{"formula": "HfNbP", "sg": "Pnma, orthorhombic", "case": "without spin polarization", "xc": "r2SCAN", "density [g cm⁻³]": 10.00, "atomization energy per atom [eV/atom]": 6.52, "electronic density of states at the Fermi level N(EF) [per eV per atom]": 0.449}
{"formula": "LiZnNbO4", "sg": "P4122, tetragonal", "xc": "r2SCAN", "density [g cm⁻³]": 4.94, "energy relative to the most stable decomposition products [meV per atom]": 0, "atomization energy per atom [eV/atom]": 5.44}